Computed values

crystal	system	functional	remark	a_iso(²⁷Al) [MHz]	b(²⁷Al) = (A∥ − A_iso)/2 [MHz]
sapphire (Al2O3)	native O interstitial, charge +1, spin 1/2, about C1 symmetry, nucleus: Al with 6 O at 1.81 to 1.98 Å, 2.44 Å from the atom with the most spin	HSE	the isotropic part lacks core polarization	5.07	1.62
wurtzite AlN	defect pair of an Al vacancy and O at the N position, charge +1, spin 3/2, about Cs symmetry, nucleus: Al with 4 N at 1.87 to 1.88 Å, 1.88 Å from the atom with the most spin, mean of 2 alike, the lower in isotropic coupling's size of 2 such	PBEsol on HSE06 geometries	a state with opposed spins is lower; the ground state is unsure; the isotropic part lacks core polarization	-8.20	0.35